DFT results

crystal	system	theory	d_min(Fe) at the lowest-energy domain-wall site [angstrom]	Bader charge on Fe at the lowest-energy domain-wall site [e]	magnetic moment of Fe (at its best place at the wall) [μB]	distance from Fe to its nearest bonded neighbour in the preferred domain [angstrom]	Bader charge of Fe in its preferred domain [e]	magnetic moment of Fe (in its preferred domain) [μB]
Fe_Ti at the 180° domain wall parallel to (110) in the tetragonal phase of PbTiO3	with a and b clamped to SrTiO3, charge -1, defect at (0.5, 0.5, 0.5) of the non-polar parent's cell, one defect per 91 Å² of wall	r2SCAN+rVV10	1.92	1.85	4.05	1.85	1.84	4.03